First-principles data

r2SCAN meta-GGA run on bulk GaP (F-43m) in which C substitutes for 6.25% of the P (N_C = 1.5×10²¹ cm⁻³), periodic array of neutral dopants, at the undoped r2SCAN lattice, site symmetry -43m (remark: not checked against measurements) finished: mean C nearest-neighbour bond length = 2.043 Å, C off-centering distance = 0.00 Å, avg. NN bond length of the replaced host atom (undoped) = 2.361 Å
r2SCAN meta-GGA run on bulk AlP (F-43m) in which C substitutes for 6.25% of the Al (N_C = 1.5×10²¹ cm⁻³), periodic array of neutral dopants, at the undoped r2SCAN lattice, site symmetry -43m (remark: not checked against measurements) finished: mean C nearest-neighbour bond length = 2.047 Å, C off-centering distance = 0.00 Å, magnetic moment per dopant atom = 0.92 μ_B, avg. NN bond length of the replaced host atom (undoped) = 2.372 Å
r2SCAN meta-GGA run on AlP:C (F-43m, N_C = 3.8×10²⁰ cm⁻³, 1.56% of P sites), periodic array of neutral dopants, at the undoped r2SCAN lattice, site symmetry -43m (remark: not checked against measurements) finished: mean C nearest-neighbour bond length = 2.012 Å, C off-centering distance = 0.00 Å, avg. NN bond length of the replaced host atom (undoped) = 2.372 Å
r2SCAN meta-GGA run on GaAlAs2 (P-4m2) with a substitutional C concentration of 3.4×10²⁰/cm³ (3.12% of Al lattice sites), ordered alloy, periodic array of neutral dopants, at the undoped r2SCAN lattice, site symmetry -42m (remark: not checked against measurements) finished: mean C nearest-neighbour bond length = 2.168 Å, C off-centering distance = 0.00 Å, avg. NN bond length of the replaced host atom (undoped) = 2.454 Å